Compound & Space group & Case & Theory & Remark & Result \\
\hline
Ca2NiTe4O10Cl2 & P-1 & neutral O vacancy (site 5 of 5), 38-atom cell, from the pure elements & r²SCAN+rVV10 & doubtful: it includes the strain energy of another functional's geometry & formation energy E_f 3.5 eV \\
β-RbSiH3 & - & (110) facet, 14.0 Å film & GGA-PBEsol & - & calculated bandgap 2.1 eV \\
Au3Ag2Sn3 & P63/mcm & (11-20) surface, 8.2 Å film & r2SCAN meta-GGA & - & calculated bandgap 0.0 eV \\
monoclinic Ba4SbI5 & C2/m & - & GGA-PBEsol & - & conduction-band effective mass 0.44 m_0 \\
trigonal Zn4Cd4SSe7 & P3m1 & neutral F interstitial, 48-atom cell & r2SCAN meta-GGA & - & largest displacement of a host atom 0.226 Å \\
rhombohedral In2IrBa & R3m & - & GGA-PBEsol & - & E_f -0.3 eV/atom \\
orthorhombic perovskite PbBaO3 & - & - & r²SCAN+rVV10 & - & calculated largest Eg near the Fermi energy 0.292 eV; calculated energy of the lowest unoccupied state relative to the highest occupied state 0.292 eV \\
hexagonal Co3Nb2Ge & P63/mmc & - & DFT-LDA & doubtful: it includes the strain energy of another functional's geometry & E_f -0.4 eV/atom \\
tetragonal AuPd4Sc5 & P4/mmm & (101) facet, 12.8 Å film & HSE12 & - & calculated bandgap 0.0 eV \\
Cd3S2Te & Imm2 & (010) surface, 6.4 Å film & r²SCAN+D3(BJ)-ATM+SOC & doubtful: it includes the strain energy of another functional's geometry & surface formation energy 0.6 J/m² \\
Co4Zn4Sn2SiGe & Imm2 & - & vdW-DF-cx & doubtful: it includes the strain energy of another functional's geometry & mixing energy relative to Co2Zn2SnSi and Co2Zn2SnGe in the Amm2 structure 0.829 meV atom⁻¹ \\
Ti3Co4Al & P4/mmm & Zn substituting for Al, 1 in 4 & r2SCAN meta-GGA & - & a-axis lattice constant 4.172 Å; lattice constant c 5.897 Å; ⟨d⟩ from the doped site to its 8 NNs 2.590 Å; volumetric strain based on volume per atom -0.238 % \\
trigonal Al2In2P3As & P3m1 & substitutional Sn on the Al site (next to 1 As and 3 P), 1 in 8 & r2SCAN meta-GGA & - & a-axis lattice constant 4.087 Å; lattice constant c 13.34 Å; ⟨d⟩ from the doped site to its 4 NNs 2.640 Å; volumetric strain based on volume per atom 1.844 % \\
tetragonal In8AgCa2 & P4/mmm & neutral Ca monovacancy, 33-atom cell, from the pure elements & HSE06 hybrid DFT & doubtful: it includes the strain energy of another functional's geometry & formation energy E_f 1.6 eV \\
PtPd6Au & P4/mmm & Cu substituting for Pt, 1 in 4 & MACE-MPA-0 (machine-learned potential) & - & substitutional energy -0.2 eV \\
orthorhombic AlRu2LaO6 & Pmn21 & (110) facet, 8.9 Å film & r2SCAN meta-GGA & - & ionisation energy 4.0 eV \\
PdAgSn2 & - & (11-20) film, about 10 Å thick, with Bi for the outermost Sn & DFT-LDA & - & calculated bandgap 0.0 eV \\
Ba3ZrTa2O9 & P4/mmm & N substituting for O (site 2 of 4), 1 in 18 & r2SCAN meta-GGA & - & electronic density of states near the Fermi level (within about 0.4 eV) 0.185 states/eV per atom \\
monoclinic Cu5Ru & C2/m & neutral Ru monovacancy, 30-atom cell, Ru-rich & GGA-PBEsol & - & formation energy E_f 1.0 eV \\
rhombohedral Al2CoTi & R-3m & (11-20) facet, 5.5 Å film & GGA-PBEsol & - & surface formation energy 1.7 J/m² \\
orthorhombic Pd6Pt2V & Fmmm & - & GGA-PBEsol & - & min. optical phonon freq. at Γ (imag. as negative) 98.83 1/cm \\
Fe6PtNi5 & Cmmm & neutral Fe vacancy (next to 4 Fe, 6 Ni and 2 Pt), 36-atom cell & HSE06 hybrid DFT & doubtful: the cells may be in different spin or electronic states, so their differences needn't come from the stated change & electronic density of states near the Fermi level (within about 0.4 eV) 0.316 states/eV per atom; spin polarisation near the Fermi level -35.07 %; net μ_spin per cell 65.85 μ_B; maximum local spin moment 3.426 μ_B \\
monoclinic ScNaAs2O7 & C2 & neutral As monovacancy, 33-atom cell & rMS-RPBEl & - & net μ_spin per cell 1 μ_B; maximum local spin moment 0.447 μ_B \\
tetragonal TiHf5C6 & P4/mmm & - & DFT-LDA & - & electronic density of states near the Fermi level (within about 0.4 eV) 0.153 states/eV per atom \\